We ran PBE on KLaSn2O6 (P4/mmm) and found that its volume is 13.9 Å3/atom.
When MgVOF₃ (C222₁) is calculated with PBE+U, the formation enthalpy is -3.27 eV atom⁻¹.
When Li₇VO₆ (R3) is calculated with PBE, the direction-averaged hole mass m_h (harmonic mean) is 1.089 m0.
We ran r2SCAN+rVV10 on BaTaO₃ (Pm3̄m) and found that its electronic DOS in a window of about ±0.2 eV centered on the Fermi energy is 0.233 states/eV per atom.